DFT results

- V_O close to the interface of SiO2 with unstrained Si0.25Ge0.75(001), z = 1.6 Å into a-SiO2 (z = 0 at interface 2), bonding neighbors: 2 Si: DFT-r2SCAN (remark: one site in one model; one charge is only metastable; the same calculation in HSE06 missed its lab check) +2/+1 trap level above the Si0.25Ge0.75 valence band edge -0.35 eV, +2/0 trap level above the Si0.25Ge0.75 valence band edge -1.48 eV, +1/0 trap level above the Si0.25Ge0.75 valence band edge -2.61 eV